First-principles data

Crystal; Space group; Case; Theory; Remark; Result
3C-carborundum; -; silicon-site gadolinium, defect charge -1, concentration 1e20 cm⁻³, carrier-phonon scattering not included; r2SCAN + T-matrix and Boltzmann transport; "this method missed its lab check on dopants that give free carriers; the defect's scattering is probably a little low"; lattice thermal conductivity at 300 K with defect scattering from force-constant changes only 245 W m-1 K-1
alpha-gallium sesquioxide; R3̄c; gallium-site titanium, defect charge +1, concentration 1e20 cm⁻³, carrier-phonon scattering not included; PBEsol (partly with r2SCAN force constants) + T-matrix and Boltzmann transport; "the same calculation in r2SCAN missed its lab check on dopants that give free carriers; the defect's scattering is probably a little low"; "lattice thermal conductivity perpendicular to the c axis at 300 K 14.6 W m-1 K-1; c-axis lattice thermal conductivity κ_L at 300 K 15.1 W m-1 K-1"
diamond-cubic Ge; Fd-3m; Br on Ge's site, charge +1, no free-carrier scattering, 1e20 defects/cm³; HSE06 (partly with r2SCAN force constants) + T-matrix and Boltzmann transport; "the same calculation in r2SCAN missed its lab check on dopants that give free carriers; rough, as its electronic state depends on the k-points; rough, as an atom is too loosely held to be harmonic"; "lattice thermal conductivity κ_L at 300 K for a boundary mean free path of 20 nm 6.40 W m-1 K-1; lattice thermal conductivity κ_L at 300 K for a boundary mean free path of 100 nm 10.9 W m-1 K-1; lattice thermal conductivity κ_L at 300 K for a boundary mean free path of 1000 nm 16.4 W m-1 K-1"
ZnInGaO4; R3m; Fe on Zn's site, ordered model, charge +2, 4 unpaired electrons, no free-carrier scattering, 1e20 defects/cm³, averaged over directions; r2SCAN + T-matrix and Boltzmann transport; "this method missed its lab check on dopants that give free carriers; the defect's scattering is probably a little low; leaves out scattering by the defect's spin or reorientation; the real, disordered material conducts heat much less well"; lattice thermal conductivity at 300 K with defect scattering from force-constant changes only 20.9 W m-1 K-1